Simulation summary

Within DFT (PBEsol), As incorporated on the Si sublattice (As_Si) in SrAg2GeSi (#107) (substitution level 1/5) is found to have a density of states N(E) averaged over approximately EF ± 0.4 eV of 0.291 states/eV per atom. A neutral missing Mn atom (v_Mn) in MnCo4Ga3 (#166) (supercell of 32 atoms) was studied in r2SCAN meta-GGA, where its density of states N(E) averaged over approximately EF ± 0.4 eV equals 0.681 states/eV per atom, its spin polarisation of the electronic states near the Fermi level equals -14.50 % and its maximum local spin moment equals 3.369 μ_B. Ca2RhZn3 (#194) was studied in BEEF-vdW, where its density of states N(E) averaged over approximately EF ± 0.4 eV equals 0.516 states/eV per atom. Within HSE06+D3(BJ), ordered Hf0.75Zr0.25STe (#6) is found to have a density of states N(E) averaged over approximately EF ± 0.4 eV of 0.101 states/eV per atom. Within r2SCAN meta-GGA, a neutral missing Ir atom (v_Ir) in Sc2IrNi3 (#166) (supercell of 24 atoms) is found to have a density of states N(E) averaged over approximately EF ± 0.4 eV of 0.848 states/eV per atom. P substituting for As in RuPdAs (F-43m) (1 in 16) was studied in OFR2, where its density of states N(E) averaged over approximately EF ± 0.4 eV equals 0.502 states/eV per atom. Within DFT-LDA, a neutral missing La atom (v_La) (8-fold site) in La5SnGe2 (#69) (supercell of 32 atoms) is found to have a density of states N(E) averaged over approximately EF ± 0.4 eV of 0.944 states/eV per atom. Y substituting for Ti in Ti2C (Fd-3m) (3.12% Y) was studied in N12, where its density of states N(E) averaged over approximately EF ± 0.4 eV equals 0.580 states/eV per atom. VCr7Fe (#42) was studied in DFT (PBEsol), where its density of states N(E) averaged over approximately EF ± 0.4 eV equals 1.016 states/eV per atom, its spin polarisation of the electronic states near the Fermi level equals 11.61 %, its maximum local spin moment equals 0.576 μ_B and its E_mix (ref. VCr8 and VFe8, both I4/mmm) equals 44.67 meV/atom. Cr substituting for Mn in MnRu2Sb (Fm-3m) (1 in 8) was studied in r2SCAN meta-GGA, where its density of states N(E) averaged over approximately EF ± 0.4 eV equals 0.470 states/eV per atom, its spin polarisation of the electronic states near the Fermi level equals 84.34 %, its total spin moment ms of the cell equals 31.66 μ_B and its maximum local spin moment equals 3.828 μ_B. Within SOGGA, Ag incorporated on the Cu sublattice (Ag_Cu) in VCuGa2 (#123) (substitution level 1/8) is found to have a density of states N(E) averaged over approximately EF ± 0.4 eV of 0.469 states/eV per atom. Within HSE06 hybrid DFT, a neutral missing N atom (v_N) (next to 3 Hf, 1 Nb and 2 Ti) in Hf2TiNbN4 (#119) (supercell of 32 atoms) is found to have a density of states N(E) averaged over approximately EF ± 0.4 eV of 0.337 states/eV per atom.